Computed values

transition-state theory on r²SCAN+rVV10 predicts that the reaction AlMe2(OiPr) → AlMe(OiPr)* + Me* (AlMe2(OiPr) = isopropoxodimethylaluminium) at a full inhibitor layer of acetic acid (bound by AcOH → C2H3O2* + ½ H2; 6.7 per nm²), less one molecule per cell, on bare Cu(111) (1.48 nm² cell, gas at 10 Pa) (remark: not checked against measurements; an unconfirmed saddle; the inhibitors move aside, over an unknown barrier; with estimated vibrations) has a log10 of the net turnover frequency in s⁻¹ at 150 °C, neglecting competing reactions of 2.3, a log10 of the net turnover frequency in s⁻¹ at 250 °C, neglecting competing reactions of 3.0 and a log10 of the net turnover frequency in s⁻¹ at 350 °C, neglecting competing reactions of 2.2.